Computed values

fluorite-type NiSi2 (pressurized to 4 GPa) was studied in GGA-PBE, where its cell length a equals 5.397 angstrom, its D_calc equals 4.853 g cm⁻³, its average distance from each atom to its closest neighbor equals 2.337 angstrom, its minimum distance from Ni to its nearest neighbors equals 2.337 angstrom, its longest center-to-vertex distance in the Ni coordination polyhedron equals 2.337 angstrom and its ΔV/V0 equals -2.512 %. When NiSi2 (cubic, Fm-3m) at ambient pressure is measured, the density is 4.803 g/cm³. When NiSi2 (fluorite, Fm-3m) at ambient pressure is measured, a = 5.39 Å.